Task: estimate the DD-PBE0 on r2SCAN geometries result for an excess Zn atom in non-crystalline SiO2 (+1 charge state, Fermi level at the middle of the gap, averaged over supercells using the most stable site in each) (remark: not checked against measurements; a learned potential made the glass).
Answer: solution energy referenced to the isolated Zn atom 0.14 eV

Task: estimate the r2SCAN on HSE06 geometries result for an O vacancy defect adjacent to substitutional P on the Si site in quartz (silicon(IV) oxide) (P3221) (charge 0, spin 1/2, about C1 symmetry, nucleus: O with 2 Si at 1.62 to 1.64 Å, 1.64 Å from the atom with the most spin) (remark: in a test radical the isotropic part was over 25% off the all-electron value).
Answer: isotropic hyperfine interaction with the oxygen-17 nucleus -41.4 MHz and anisotropic ¹⁷O hyperfine coupling constant b (A∥ = a + 2b) -3.18 MHz

Q: What does DFT-r2SCAN give for an O atom (bonded to 2 In, 1 Ga and 1 Zn; 2.89 Å from the defect) at an O vacancy holding one H (charge +1; as H on metal; the missing O was bonded to 2 In, 1 Ga and 1 Zn; nearest metals In at 2.0 Å, Zn at 2.2 Å, In at 2.8 Å, Ga at 3.3 Å and Ga at 3.5 Å) in amorphous InGaZnO4 (cooled at 270 K/ps) (remark: such values missed their lab check; a learned potential made the glass; includes a lasting rearrangement of the glass; the sign means little, as η is near 1)?
A: The C_Q(¹⁷O) is 2.84 MHz and the asymmetry parameter of the nuclear quadrupole interaction is 0.97.

Q: What does harmonic transition-state theory on rev-vdW-DF2 give for the reaction Mo((CH3)3CN)2(N(CH3)2)2* → Mo((CH3)3CN)2(CH3NCH2)(N(CH3)2)* + H* on Mo(110) precovered with 4.6 NH per nm² (supercell area of 1.75 nm²) (remark: this method missed its lab check on clean surfaces' barriers; may be too fast, as any rise to the separated fragments isn't counted)?
A: The log10 of the forward rate constant in s⁻¹ at 200 °C is 10.1, the log10 of the forward rate constant in s⁻¹ at 300 °C is 10.7, the log10 of the forward rate constant in s⁻¹ at 400 °C is 11.1 and the log10 of the reactive sticking probability at 300 °C, assuming no blocking by the layer is 0.0.

Q: What does LC-ωPBE-D3(BJ)/SMD//B3LYP-D4 give for hydrolytic Si–O bond scission of Si(OH)3-OH by H3O⁺ in aqueous acid (3 additional explicit water molecules, 1 M etchant, associative mechanism) (remark: this method missed its lab check; probably too high, as the hydronium must stay beside the bond)?
A: The ΔG(separated reactants → reactant complex) at 25 °C is 32.4 kJ mol⁻¹, the Gibbs energy of activation for TS1 measured from the separated reactants (Si-O formation and H transfer, 25 °C) is 69.1 kJ mol⁻¹, the free energy of the adduct intermediate relative to the isolated reactants at 25 °C is 67.8 kJ mol⁻¹, the G_rel of transition state 2 (H transfer and Si–O bond rupture, 25 °C, zero at the isolated reactants) is 68.3 kJ mol⁻¹ and the product-complex free energy at 25 °C, referenced to the free reactants is 31.1 kJ mol⁻¹.

Task: estimate the binary-encounter-Bethe (BEB) theory on Hartree-Fock orbitals with an ωB97M-V threshold result for gaseous BOBr (name: bromooxoboron) (remark: not checked against measurements).
Answer: total electron-impact ionization cross section at 15 eV 0.529 Å², total electron-impact ionization cross section at 20 eV 1.92 Å², total electron-impact ionization cross section at 30 eV 3.97 Å², total electron-impact ionization cross section at 50 eV 5.73 Å², total electron-impact ionization cross section at 70 eV 6.17 Å² and total electron-impact ionization cross section at 100 eV 6.09 Å²

Task: estimate the rev-vdW-DF2//r2SCAN+rVV10 result for MeOH adsorbed on fluorinated rutile SnO2(110), with 4.7 terminal F and 4.7 bridging F per nm² (adsorbed without dissociation, 0.78/nm²) (remark: not checked against measurements; depends on the slab's thickness).
Answer: adsorption energy E_ads (negative = exothermic) -0.68 eV

Task: estimate the DFT-PBEsol result for substitutional Co on the Al site at the 1/2⟨110⟩ edge dislocation in cubic aluminium (Fm-3m) (b = 1/2⟨110⟩, ξ ∥ ⟨112⟩, (111) glide plane, defect repeated periodically every 9.8 Å along the line).
Answer: shortest interatomic distance to Co at the core 2.54 Å, Löwdin charge on Co at the dislocation core 0.49 e, distance from the dislocation core center to the most stable site 3.5 Å and percentage excess in Voronoi volume at its preferred site in the pristine core -2.0 %

Q: What does ωB97M-V//PBE0-D3(BJ) give for the gas-phase reaction Ag(iPr-amd) → Ag + iPr-amd (iPr-amd: N,N'-diisopropylacetamidinato) (remark: not checked against measurements)?
A: The bond dissociation energy at 298 K (as an enthalpy) is 208.4 kJ mol⁻¹, the reaction Gibbs energy, ΔrG, at T = 298 K and p = 1 bar is 169 kJ mol⁻¹, the reaction Gibbs energy, ΔrG, at T = 500 K and p = 1 bar is 140 kJ mol⁻¹ and the reaction Gibbs energy, ΔrG, at T = 700 K and p = 1 bar is 112 kJ mol⁻¹.

Task: estimate the r2SCAN+rVV10//rev-vdW-DF2 result for the reaction H2O* → OH* + H* on Ru(10-15) precovered with 1.8 acac per nm² (1.69 nm² cell, acac: acetylacetonate) (remark: the same calculation in rev-vdW-DF2 missed its lab check on clean surfaces' barriers; the barrier may be far too high, as the path may not begin at the reactant's lowest pose; any barrier to entering the layer is left out).
Answer: Ea,app (from the gas-phase reactant) -0.12 eV

Q: What does DFT (LDA) give for Tb-doped polar orthorhombic ZrO2 (Pca2₁) with Tb on 6.25% of cation sites and charge-compensating vacancies on 1.56% of O sites (zero stress, single Zr30Tb2O63 SQS, single domain, axis 1 ∥ long axis, axis 3 ∥ P (fluorite reference)) (remark: not checked against measurements)?
A: The d33 is -3.0 pm/V, the d31 is 3.2 pm/V, the d32 is -4.3 pm/V, the d15 is 0.9 pm/V, the d24 is 12.5 pm/V and the thin-film piezoelectric coefficient d33,f along c, substrate-clamped is -3.43 pm/V.

Task: estimate the ωB97X-D3(BJ) result for gaseous InH3(NMe3)⁻ (doublet, in loosely held pieces, anion of: trihydrido(trimethylamine)indium) (remark: the ion is at best metastable).
Answer: Hirshfeld partial charge on indium -0.23 e and Hirshfeld spin density on In 0.83

Q: What does ωB97X-D3(BJ) give for gaseous TaEtCl⁻ (triplet, anion of: chloro(ethyl)tantalum) (remark: a ground state's spin is unsure)?
A: The Hirshfeld partial charge on tantalum is -0.25 e, the Hirshfeld charge on the ethyl group is -0.38 e, the Hirshfeld partial charge on chlorine is -0.36 e, the Hirshfeld spin density on Ta is 1.95, the Hirshfeld spin population on the ethyl ligand is 0.03 and the Hirshfeld spin density on Cl is 0.02.

Q: What does PBE0-D3(BJ)/SMD//B3LYP-D4 give for the aqueous cleavage of the Si-C bond of Si(OSiH3)(OH)2-CH3 (a cluster model of a low-k organosilicate) by HF (3 further explicit waters, etchant at 1 mol/L, an alternative to the lowest path found, associative path) (remark: this method missed its lab check)?
A: The effective activation Gibbs energy at 25 °C (maximum rise above the lowest preceding minimum, reactants included) is 162.9 kJ mol⁻¹.

Q: What does HSE06 on r2SCAN+rVV10 geometries give for Sc-doped polar orthorhombic Hf0.5Zr0.5O2 (Pca2₁) with Sc on 6.25% of cation sites and charge-compensating vacancies on 1.56% of O sites ((001) epitaxial film, -3% biaxial strain, alloy modeled by one Hf15Zr15Sc2O63 SQS, polarization reversal of 32 formula units along the lowest path found without constraints) (remark: not checked against measurements; the path passes a structure below both polar states)?
A: The ΔEsw (switching barrier) is 27.5 meV per formula unit.

Q: What does scalar-relativistic r2SCAN give for a free pair of neutral nickel and platinum atoms (for the lowest-energy unrestricted determinant found)?
A: The ⟨S^2⟩ at 0.35 Å separation is 0.00, the ⟨S^2⟩ at 0.4 Å separation is 0.00, the ⟨S^2⟩ at 0.45 Å separation is 0.00, the ⟨S^2⟩ at 0.5 Å separation is 0.00, the ⟨S^2⟩ at 0.6 Å separation is 0.00 and the ⟨S^2⟩ at 0.7 Å separation is 0.00.

Q: What does HSE06+rVV10 on r2SCAN+rVV10 geometries give for single Ag atom on suspended pristine single-layer h-BN, 6% biaxial tension applied (adsorption minimum, periodically repeated 72-atom sheet)?
A: The highest occupied level relative to vacuum on the atom side is -4.50 eV and the LUMO energy relative to the vacuum level on the atom's side is -2.99 eV.

Task: estimate the HSE06-D3//r2SCAN+rVV10 result for EtOH adsorbed on hydroxylated monoclinic ZrO2(-111), with 4.5 bridging OH per nm² (coverage 0.75 per nm², intact) (remark: not checked against measurements; a bond of the surface opens).
Answer: adsorption energy E_ads (negative = exothermic) -1.44 eV

Q: What does PBEsol ΔSCF on r2SCAN+rVV10 geometries give for a surface Ti atom (bonded to 5 O, and to O of the adsorbate; 0.6 Å below the adsorbate-free surface's top heavy atom) beside intact adsorbed MoO2Cl2 on clean anatase TiO2(101) (surface coverage 0.86 nm⁻²) (remark: its lab check passed, but had no case like this; partly dissociated, with a bond stretched by over 18%; its calibration, in a metal, may not carry over; less sure for a transition metal in a compound)?
A: The Ti 2p3/2 core ionization energy (relative to the vacuum level of the surface with no adsorbate, calibrated using one experimental peak) is 463.02 eV.

Task: estimate the DFT-r2SCAN result for an O atom (bonded to 2 Ga and 1 Zn; 3.33 Å from the defect) at an O vacancy holding one H (charge +1; as H on metal; the missing O was bonded to 2 In and 1 Ga; nearest metals Ga at 1.8 Å, In at 2.1 Å, In at 2.2 Å, Ga at 3.1 Å and Ga at 3.2 Å) in a-In–Ga–Zn–O with cation ratio In:Ga:Zn = 1:3:2 (remark: not checked against measurements; a learned potential made the glass; without the cell's charged background, about 0.2 eV higher per unit of positive charge; with the core hole its sign may differ).
Answer: initial-state oxygen 1s core-electron binding energy minus its mean value in the film without defects -0.42 eV and O 1s binding energy shift in the initial-state approximation, relative to the same atom without the defect 0.14 eV

Q: What does r2SCAN+rVV10 give for an F atom (bonded to Ta, and to Si of the surface) of intact adsorbed TaF5 on bare Si(100) p(2×2) surface with tilted dimers (surface coverage 0.85 nm⁻²) (remark: partly dissociated, with a bond stretched by over 18%)?
A: The bond distance R(F–Ta) is 2.33 Å, the distance from adsorbate F to the bonded surface Si atom is 1.71 Å and the perpendicular height above the outermost heavy atom of the adsorbate-free substrate is 1.3 Å.

Task: estimate the r2SCAN+rVV10 result for a lone Hf ad-atom on Cu(100) (remark: this method missed its lab check on metal adatoms).
Answer: atomic adsorption energy with respect to the isolated atom (negative means binding) -4.760 eV

Q: What does transition-state theory on r2SCAN+rVV10 give for the reaction RuCpEt(CO)2 → Ru(C5H5)Et(CO)* + CO* (RuCpEt(CO)2 = dicarbonyl(cyclopentadienyl)(ethyl)ruthenium) on clean Pt(111) surface (1.07 nm² surface unit cell, gas-phase pressure of 10 Pa) (remark: this method missed its lab check on sticking probabilities; its electronic state is in doubt)?
A: The log10(ν / s⁻¹) of the reaction out of the adsorbed state at 250 °C is 12.8 and the log10 k_fwd (k_fwd in s⁻¹, adsorbed reactant) at 250 °C is 9.6.

Task: estimate the DD-r2SCAN result for interstitial C in beta-Si3N4 (P63/m) (net spin 1 μB at charge +1 and 2 μB at charge 0, in a metastable form at charge 0).
Answer: generalised configuration coordinate offset ΔQ between the +1 and 0 charge states 3.62 amu^½ Å and largest single-atom relaxation between charge states +1 and 0 0.60 Å

Q: What does RPBE//rev-vdW-DF2 give for the reaction SiH2SiH2* → 2 SiH2* on Si-terminated NbSi2(10-12) (remark: an adsorbate has partly split)?
A: The activation barrier relative to the adsorbed reactant is 0.38 eV.

Q: What does rev-vdW-DF2//r2SCAN+rVV10 give for the reaction SiH2Cl2(g) + H* → SiHCl2* + H2(g) (exchange with a surface group; the two bonds swap partners) at a surface Ge atom on H-passivated Ge(111) (1.25 nm² supercell) (remark: not checked against measurements)?
A: The E_ads before reaction (negative = bound) is -0.20 eV, the energy change on going from the separated reactants to the separated products is -0.43 eV, the energy of reaction from isolated reactants to adsorbed products, before any product desorbs is -0.47 eV and the desorption energy E_des (gaseous product) is 0.04 eV.

Q: What does HISS give for an interfacial Si dangling bond (O₂Si back-bonds) at the Si(001)/SiO2 interface, structural model 2 (0.9 Å into the amorphous SiO2 from interface 1, total charge 0, reaction: Si-H + HF → Si-F + H2) (remark: one path at one site in one model; the reactants have a lower arrangement; not checked against measurements)?
A: The forward barrier height is 1.38 eV and the reaction energy ΔEr (EFS − EIS) is -1.41 eV.

Task: estimate the DFT-PBEsol result for B migration by the interstitial mechanism in MgO (Fm-3m) (path: the lowest for long-range travel, charge -1) (remark: the supercell may bias an open shell's anisotropy; not checked against measurements).
Answer: minimum ∂Em/∂ε_biax over orientations, (001) plane, tensile strain positive -207 meV/%, strain derivative of the migration barrier for biaxial strain in the (001) plane (tensile positive), maximum over orientations 53 meV/%, min. dE_m/dε over orientations (uniaxial stress ∥ [110], tensile ε > 0) -165 meV/% and max. dE_m/dε over orientations (uniaxial stress ∥ [110], tensile ε > 0) 25 meV/%

Task: estimate the harmonic transition-state theory on RPBE//rev-vdW-DF2 result for AlH2Cl* → AlHCl* + H* on the Al-terminated Al3Ti(110) surface.
Answer: log10 of the forward rate constant in s⁻¹ at 200 °C 9.7, log10 of the forward rate constant in s⁻¹ at 300 °C 10.4, log10 of the forward rate constant in s⁻¹ at 400 °C 10.9, log10 kb (s⁻¹ per site, unit coverages) at 300 °C 11.0 and log10 of the reaction probability per incident gas molecule at 300 °C 0.0

Task: estimate the DFT-HSE06 result for H-decorated In vacancy near the interface of amorphous Al2O3 on amorphous In3GaZn2O8 (2.3 angstroms inside the In3GaZn2O8 (amorphous) from interface 1) (remark: one site in one model; the passivant doesn't stay bonded at the defect).
Answer: total spin magnetisation in charge state +1 1 μ_B, length of the shortest bond formed by the H atom, with O, charge state +1 0.976 Å, atomic charge of H in the intrinsic atomic orbital basis, charge state +1 0.39 e and largest atomic Hirshfeld spin population, on O, charge state +1 0.53 μ_B

Task: estimate the r2SCAN+rVV10 result for an W self-adatom on W(100) (remark: this method missed its lab check on barriers; probably depends on the cell's size; the slab's magnetism may be an artefact).
Answer: minimum activation energy for surface diffusion by hopping 1.938 eV and adatom–substrate atom exchange barrier 2.207 eV

Q: What does RPBE//rev-vdW-DF2 give for an adlayer of atomic N on Al/Ni-terminated NiAl(110) (0.94 nm² cell) (remark: not checked against measurements; the surface itself rearranges; lies above a mixture of thinner and denser layers in rev-vdW-DF2)?
A: The ΔEf per adsorbate at 8.5 nm^-2 vs. N2(g), mean is 0.39 eV.